DFT results

BaAuPbSn (Cmcm) by DFT-PBEsol -> magnetic moment 0.0 μ_B/atom